First-principles data

Q: What does HSE06 give for In on Si's site next to interstitial Fe in diamond cubic Si (Fd-3m) (charge 0, spin 3/2, about C2v symmetry, nucleus: Si with 3 Si at 2.33 to 2.34 Å, 1 Fe at 2.45 Å and 1 In at 2.62 Å, 2.45 Å from the atom with the most spin, mean of 2 alike)?
A: The integrated spin magnetization in the atom's Voronoi volume is 0.049 electrons, the net p-electron spin within the atom's projector augmented-wave sphere is 0.020 electrons and the d contribution to the site's PAW-sphere spin magnetisation is -0.001 electrons.